compound; space group; functional; volume [Å³/atom]
trigonal barium iron ruthenium oxide (BaFeRuO₆); P312; PET-OMat-S (machine-learned potential); 15.2